Computed values

compound; symmetry; method; result
LiHTe; Ama2; optPBE-vdW; V/N 23.6 Å³/atom
Ti2Se; P63/mmc; DFT (PBEsol); density of electronic states g(E) within roughly 0.2 eV on either side of the Fermi level 0.603 states/eV per atom